Calculated properties

rev-vdW-DF2 predicts that CH3CHO adsorbed on Rh(111) (remark: some starts fell apart, so it may be short-lived) has a shortest bond from adsorbate C to surface Rh of 2.09 Å, a shortest bond from adsorbate O to surface Rh of 2.13 Å, a longest C-H bond length within the adsorbate of 1.11 Å, a C-C bond length within the adsorbate of 1.51 Å and a C-O bond length within the adsorbate of 1.39 Å.